r2SCAN+rVV10 run on triclinic gold(II) sulfate (P-1, no. 2) finished: Pugh ratio (K/G) = 2.26, longitudinal speed of sound = 2.69 km/s, shear wave velocity = 1.42 km/s, average speed of sound = 1.58 km/s, Debye characteristic temperature = 195 K, κ_L,min = 0.53 W/mK
r2SCAN+rVV10 run on orthorhombic Rb2PdBi2 (Cmcm, no. 63) finished: Bi 6p electron count per atom (filled states) = 3.8, occupied Bi 6p band centre relative to the VBM = -1.58 eV
r2SCAN run on monoclinic Mg3Au4Ga7 (C2/m, no. 12) finished: enthalpy of formation = -0.2 eV/atom
r2SCAN run on cubic UIrPt4 (F-43m, no. 216) finished: ε_2^inter(0.5 eV) = 94, ε_2^inter(0.75 eV) = 79, ε_2^inter(1 eV) = 78, ε_2^inter(1.25 eV) = 58, ε_2^inter(1.5 eV) = 43, ε_2^inter(2 eV) = 32
r2SCAN+U run on orthorhombic Co2O3F (Cmcm, no. 63) finished: enthalpy of formation = -1.2 eV/atom
r2SCAN run on ZrPtGa (P-62c) finished: ε_2^inter(0.5 eV) = 25, ε_2^inter(0.75 eV) = 17, ε_2^inter(1 eV) = 22, ε_2^inter(1.25 eV) = 29, ε_2^inter(1.5 eV) = 26, ε_2^inter(2 eV) = 27
r2SCAN run on monoclinic Sr2CuGe2 (C2/m, no. 12) finished: ε_2^inter(0.5 eV) = 15, ε_2^inter(0.75 eV) = 7.1, ε_2^inter(1 eV) = 14, ε_2^inter(1.25 eV) = 14, ε_2^inter(1.5 eV) = 12, ε_2^inter(2 eV) = 12
r2SCAN+rVV10 run on triclinic C12H19Cl3O3Si2 (P-1, no. 2) finished: electron effective mass along a direction 12° from the reciprocal axis c* = 4.5 mₑ, electron mass 17° off the [1−10] direction = 6.0 mₑ, electron mass 7° off the [110] direction = 11 mₑ